{"compound": "Ga3P6N13", "space_group": "#160", "method": "DFT (r2SCAN)", "shear modulus [GPa]": 98, "Young's modulus [GPa]": 243}
{"compound": "LiSc7Zn8", "space_group": "#221", "method": "DFT (r2SCAN)", "shear modulus [GPa]": 47, "Young's modulus [GPa]": 116}